Relaxed structures from a DFT study of a free-standing (101) film of 4 cation layers cut from polar orthorhombic (Pca21) ZrO2; polar axis c, bare

They can include metastable forms, forms that only their symmetry keeps from distorting, and reference structures, such as a clean host or a free molecule. Many lattices were held, and may come from another functional. Learned potentials proposed many of the starting structures, and made any amorphous part.

A film (16 O and 8 Zr atoms), relaxed in r2SCAN+rVV10:
24
Lattice="5.0622 0 0 0 7.3253 0 0 0 19.7" pbc="T T F"
O 2.758 2.157 7.023
O 2.758 5.82 7.023
O 0.369 2.155 7.074
O 0.369 5.818 7.074
Zr 1.64 0.325 7.397
Zr 1.64 3.987 7.397
Zr 4.12 2.156 8.565
Zr 4.12 5.818 8.565
O 3.024 0.325 8.828
O 3.024 3.988 8.828
O 0.413 0.324 8.979
O 0.413 3.987 8.979
O 4.522 2.156 10.721
O 4.522 5.819 10.721
O 1.911 2.155 10.872
O 1.911 5.818 10.872
Zr 0.815 0.325 11.135
Zr 0.815 3.987 11.135
Zr 3.294 2.156 12.303
Zr 3.294 5.818 12.303
O 4.566 0.325 12.626
O 4.566 3.988 12.626
O 2.177 0.324 12.677
O 2.177 3.986 12.677
